First-principles data

crystal & system & functional & remark & vibrational frequency in the harmonic approximation [cm^-1] \\
\hline
α-cristobalite SiO2(101) with a single-silanol density of 4.9 nm⁻² & band of the O-H stretch of OH bonded to Ru and Si (one mode per cell) at the reacting site after the step O-Ru(C5H5)* + H2O → O-Ru(OH)* + CpH (earlier: RuCp2 binds at O-H and loses Cp as CpH), simulation cell of 1.6 nm² & rev-vdW-DF2 & such values missed their lab check in r2SCAN+rVV10; the product may have lower forms & 3541 \\